Calculated properties

Task: estimate the mBEEF result for the SrPd2Al (010) surface (Pmmn) (3.4 Å thick film) (remark: doubtful).
Answer: density of states within about 0.2 eV of the Fermi level 1.411 states/eV per atom

Task: estimate the PBEsol result for Ti2FePtSb2 (I-42d) (remark: without LO-TO splitting).
Answer: highest zone-center phonon 289 cm-1

Task: estimate the vdW-DF3-opt1 result for a neutral Pd-on-Si antisite defect in Mg2Pd3Si (R-3m) (24-atom supercell, referenced to the pure elements) (remark: doubtful: it includes the strain energy of another functional's geometry).
Answer: formation energy 1.76 eV

Task: estimate the r2SCAN result for Cd2Hg2ZnSe3S2 (Cm).
Answer: hole mass (harmonic mean over directions) 0.159 m_e and energy of mixing from Cd2Hg2ZnS5 and Cd2Hg2ZnSe5 in the Cm structure 3.413 meV/atom